Simulation summary

- reaction [CH3][N]1[Si]2[N]([CH3])[C]12[CH3]* → cyclo[C(CH3)N(CH3)SiN(CH3)]* on Ru(10-11): r2SCAN+rVV10//rev-vdW-DF2 (remark: not checked against measurements; a bond is so stretched that an adsorbate may be little more than its pieces) reaction energy (each species adsorbed separately) 0.00 eV
- Al(CH₃)Cl* fragmentation step giving AlCl* + CH₃* on an Mo(321) slab: optB88-vdW//rev-vdW-DF2 (remark: this method puts whole depositions too far uphill) reaction energy (each species adsorbed separately) -0.76 eV